tetragonal tantalum nitride (Ta₄N₃) [No. 139], Ge-on-N substitution, defect rock-salt structure with ordered vacancies, lowest of the crystallographically distinct sites / r2SCAN meta-GGA (remark: not checked against measurements; the ideal crystal is unstable in this method) / E_sol(Ge) vs. bulk Ge and N₂ 6.23 eV
RhSi [Pnma], interstitial Na / r2SCAN meta-GGA (remark: not checked against measurements; it pushes an atom of Si off its site) / Na defect formation energy (reference: elemental bulk Na) 4.39 eV
hexagonal Co [No. 194], S interstitial, ferromagnetic host, most favorable position, sulfur adjacent to 7 cobalt atoms, supplied by H₂S giving off H₂ / RPBE (remark: not checked against measurements) / heat of solution without zero-point correction 2.77 eV / zero-point-corrected energy of solution ΔE_sol 2.72 eV
cubic Ir [No. 225], Cd substitutional / optB86b-vdW on r2SCAN geometries (remark: not checked against measurements) / Cd defect formation energy (reference: elemental bulk Cd) 1.03 eV
WN [Pm-3m], Sb on W's site / r2SCAN meta-GGA (remark: not checked against measurements) / Sb impurity formation energy, referenced to bulk Sb and bulk W 5.16 eV
tetragonal titanium nitride (Ti₂N) [No. 136], vanadium-on-Ti substitution, rich limits from the elemental reference phases or the onset of spontaneous vacancy formation, neglecting secondary compound phases / RPBE on r2SCAN geometries (remark: not checked against measurements) / defect formation energy of dissolved V, Ti-rich chemical potentials, bulk V reference 0.62 eV / defect formation energy of dissolved V, N-rich chemical potentials, bulk V reference -1.16 eV
hexagonal palladium silicide (Pd₂Si) [No. 189], Bi-on-Si substitution, lowest-energy inequivalent site, rich limits bounded by the elemental phases or spontaneous vacancy formation, competing compounds not considered / r2SCAN meta-GGA (remark: not checked against measurements) / defect formation energy of dissolved Bi, Pd-rich chemical potentials, bulk Bi reference -0.40 eV / defect formation energy of dissolved Bi, Si-rich chemical potentials, bulk Bi reference 1.68 eV
an extra Mn atom in amorphous HfSiO4, charge +2, Fermi level at mid-gap, mean over cells' lowest sites / HSE06 on r2SCAN geometries (remark: not checked against measurements; a learned potential made the glass) / E_sol (ref. free Mn atom) -4.19 eV
amorphous Sc2O3, one N2 molecule, at one cell's lowest site, centred 2.39 Å from the nearest atom of the undisturbed glass, closest contact N to Sc 2.44 Å / r2SCAN+rVV10 (remark: not checked against measurements; a learned potential made the glass; for the intact gas, which may also react with the glass) / solution energy (relative to the free gas, negative if bound) 1.05 eV / solution-energy zero-point correction ΔE_ZPE 0.07 eV
an extra Co atom in amorphous Hf2Si2O5N2, charge +3, Fermi level at mid-gap, mean over cells' lowest sites / PBEsol on r2SCAN geometries (remark: not checked against measurements; a learned potential made the glass; charge or spin leaves the guest in some cells; this method may prefer other sites) / solution energy with respect to elemental bulk Co 3.53 eV / E_sol (ref. free Co atom) -2.29 eV
cubic intermetallic ScAl [No. 221], Ru-on-Sc substitution, rich limits from the elemental reference phases or the onset of spontaneous vacancy formation, neglecting secondary compound phases / PBEsol on r2SCAN geometries (remark: not checked against measurements; may not be converged with the cell's size) / defect formation energy of dissolved Ru, Sc-rich chemical potentials, bulk Ru reference 0.60 eV / defect formation energy of dissolved Ru, Al-rich chemical potentials, bulk Ru reference -0.33 eV
amorphous Hf2Si2O5N2, one He atom, at one cell's lowest site, centred 2.69 Å from the nearest atom of the undisturbed glass, closest contact He to O 2.70 Å / r2SCAN+rVV10 (remark: not checked against measurements; a learned potential made the glass) / solution energy (relative to the free gas, negative if bound) -0.01 eV / solution-energy zero-point correction ΔE_ZPE 0.03 eV
Rh_i in amorphous Sc₂O₃, in charge state +2, E_F = (E_VBM + E_CBM)/2, averaged over the most favourable site per cell / r2SCAN meta-GGA (remark: not checked against measurements; a learned potential made the glass) / solution energy with respect to elemental bulk Rh 2.28 eV / E_sol (ref. free Rh atom) -3.13 eV
Mo3Si [Pm-3n], Cr on Si's site, rich limits set by the pure elements or spontaneous vacancies, ignoring other compounds / optB86b-vdW on r2SCAN geometries (remark: not checked against measurements) / defect formation energy of dissolved Cr, Mo-rich chemical potentials, bulk Cr reference 0.73 eV / defect formation energy of dissolved Cr, Si-rich chemical potentials, bulk Cr reference 1.96 eV
orthorhombic iridium silicide (IrSi) [No. 62], Cd-on-Si substitution / optB86b-vdW on r2SCAN geometries (remark: not checked against measurements) / Cd impurity formation energy, referenced to bulk Cd and bulk Si 2.66 eV
cubic intermetallic RuAl [No. 221], bound Br–vacancy pair, with the vacancy on the Ru site,, Br coordinated by 8 Al and 6 Ru, vacancy formation energy included, Br referenced to Br₂ gas and removed Ru to elemental Ru / PBEsol on rescaled r2SCAN geometries (remark: not checked against measurements) / heat of solution without zero-point correction 3.08 eV / heat of solution with the ZPE correction calculated in r2SCAN 3.08 eV